Compound & Symmetry & Theory & Result \\
\hline
Sn2O(SO4) & P-421c & HSE06 & theoretical least direct gap 4.59 eV; theoretical band gap with spin-orbit coupling 4.56 eV; theoretical least direct gap with spin-orbit coupling 4.56 eV \\
Mn6AlP4 & P-6m2 & r2SCAN & volume 12.6 Å³ per atom \\
pyrite IrO2 & - & r2SCAN & states at the Fermi level 0.48 per eV per atom \\
Ti2N2F & I4/mmm, #139 & r2SCAN & states at the Fermi level per eV per atom of its element (Ti 3d) 0.83; states at the Fermi level per eV per atom of its element (N 2p) 0.10; states at the Fermi level per eV per atom of its element (F 2p) 0.047 \\